Simulation summary

DFT-r2SCAN gives CsGeI2Br (Pmmm) (-1% biaxial strain in the (001) plane) (remark: doubtful) an effective mass of electrons of 0.20 m0.